Computed values

compound & space group & functional & result \\
\hline
Ag2Zn(SCN)4 & C2/c & r²SCAN & gap slope with pressure -5.5 meV/GPa; theoretical gap slope with log volume 0.05 eV; theoretical least direct gap slope with log volume -0.03 eV; hydrostatic bulk modulus 10.0 GPa \\
HLi$_6$O$_5$P & F$\bar{4}$3m & r²SCAN & r2SCAN gap without the coupling 5.16 eV \\
K$_2$OS$_3$U & Immm & r2SCAN+rVV10 shifted to the HSE06 gap & theoretical onset above band gap 0.04 eV; onset of direct absorption at 10 per μm 2.04 eV; efficiency of an ideal solar cell 0.5 μm thick by direct absorption 28.2 % \\
B$_5$CuO$_{10}$Tb & Ibam & r2SCAN+U & field gradient Vzz (Cu) -17.9 ×10²¹ V/m²; field gradient's asymmetry (Cu) 0.18; quadrupole coupling size (Cu) 95.3 MHz; highest NQR line (Cu) 47.9 MHz \\
At$_2$OPa & R3m & r2SCAN+rVV10 & volume 28.5 Å³/atom \\
Pd5Pt4Ge4 & I4/m & r²SCAN & energy of formation -0.42 eV/atom \\
CsSrInBr6 & P312 & r2SCAN+rVV10 & band centre from the valence band top (filled shells, Br 4p) -0.82 eV \\
InAlSn intermetallic & F$\bar{4}$3m & r²SCAN & electrons per atom (filled shells, In 5s) 1.3; band centre from the Fermi level (filled shells, In 5s) -4.87 eV; electrons per atom (filled shells, In 5p) 1.7; band centre from the Fermi level (filled shells, In 5p) -4.01 eV; electrons per atom (filled shells, Al 3p) 2.1; band centre from the Fermi level (filled shells, Al 3p) -4.28 eV \\
strontium indium fluoride SrInF$_5$ & C2/c & r2SCAN shifted to the HSE06 gap & refractive index at 589 nm (along c) 1.41; refractive index at 589 nm (along b) 1.41; refractive index at 589 nm (perpendicular to the bc plane) 1.42 \\
SrIrAl$_4$ intermetallic & Cmcm & r²SCAN & absorption of a small sphere in water (400 to 700 nm) 19 μm²/μm³; absorption of a small sphere in water (700 to 1350 nm) 4.4 μm²/μm³ \\
yttrium rhodium arsenide Y$_2$Rh$_{12}$As$_7$ & P$\bar{3}$ & r²SCAN & energy of formation -0.76 eV/atom \\
TiCr6Mn2 & C2/m & r²SCAN & resistivity times mean free path along worst axis 48.5 ×10⁻¹⁶ Ω m² \\
GeHRhTh & P4/nmm & r²SCAN & nearest neighbours (Th–H) 2.45 Å; nearest neighbours (Rh–Ge) 2.51 Å \\
dipotassium manganate & Pnma & HSE & theoretical band gap 1.83 eV \\
Sr$_3$Mg$_2$In$_4$ intermetallic & C2/m & r²SCAN & wavelength (dip in reflectance) 420 nm; reflectance (dip in reflectance) 50 % \\
BrCsO$_3$U & P2$_1$/m & r2SCAN+rVV10 & bulk modulus 29 GPa \\
Rb4HgAs2 & R-3m & r2SCAN+rVV10 & electrons per atom (filled shells, As 4p) 4.6; band centre from the valence band top (filled shells, As 4p) -0.81 eV \\
potassium mercury iron chloride KHg$_2$FeCl$_8$ & P$\bar{1}$ & r2SCAN+U+rVV10 & sizes of spin moments (with spin-orbit coupling, Fe) 4.04 μB \\
potassium neptunium oxide K$_3$NpO$_4$ & P2/c & HSE & theoretical band gap 3.14 eV \\
MgZn$_{13}$ intermetallic & Fm$\bar{3}$c & r²SCAN & plasma frequency 4.76 eV; rms Fermi velocity 10.2 ×10⁵ m/s; resistivity times mean free path 23.3 ×10⁻¹⁶ Ω m² \\
magnesium palladium phosphide MgPd$_8$P$_2$ & C2/m & r²SCAN & states at the Fermi level per eV per atom of its element (Pd 4d) 0.22; states at the Fermi level per eV per atom of its element (P 3p) 0.37 \\
C$_{12}$H$_8$N$_4$Nd$_2$O$_{14}$ & C2/c & r2SCAN+rVV10 shifted to the HSE06 gap & refractive index at long wavelengths 1.70; electronic permittivity 2.89; refractive index at 589 nm 1.74; birefringence at long wavelengths 0.218; birefringence at 589 nm 0.241; Abbe number 28 \\
LaMg$_2$Ga$_2$ intermetallic & I4/mmm & r²SCAN & field gradient Vzz (La) 7.87 ×10²¹ V/m²; field gradient's asymmetry (La) 0.00; quadrupole coupling size (La) 39.2 MHz; highest NQR line (La) 8.40 MHz; field gradient Vzz (Mg) -0.82 ×10²¹ V/m²; field gradient's asymmetry (Mg) 0.00 \\
barium lead telluride Ba$_3$PbTe$_4$ & Pmmm & r2SCAN+rVV10 & electrons per atom (filled shells, Ba 5p) 6.0; band centre from the valence band top (filled shells, Ba 5p) -12.47 eV; electrons per atom (filled shells, Pb 6s) 2.0; band centre from the valence band top (filled shells, Pb 6s) -7.20 eV; electrons per atom (filled shells, Pb 6p) 1.7; electrons per atom (filled shells, Te 5s) 1.8 \\